Simulation summary

transition-state theory on HSE06-D3(BJ)//r2SCAN+rVV10 predicts that the reaction O-[C5H10F3Si]* + Hf(NMe2)4 → O-Hf(NMe2)3* + [C5H10F3Si]NMe2 (Hf(NMe2)4 = tetrakis(dimethylamido)hafnium) at a full inhibitor layer of (dimethylamino)dimethyl(3,3,3-trifluoropropyl)silane (bound by SiMe2(C2H4CF3)(NMe2) + H* → SiC5H10F3* + C2H7N; 1.7 per nm²), less one molecule per cell, on OH-terminated amorphous HfO2 (6.7 OH nm⁻²) (A = 1.19 nm², P = 10 Pa) (remark: not checked against measurements; an unconfirmed saddle; one patch of a glass that a learned potential made; the separated products may be too high; with estimated vibrations) has a log10 of the net rate per site in s⁻¹, ignoring competing reactions (150 °C) of -11.0, a log10 of the net rate per site in s⁻¹, ignoring competing reactions (250 °C) of -8.9 and a log10 of the net rate per site in s⁻¹, ignoring competing reactions (350 °C) of -8.7.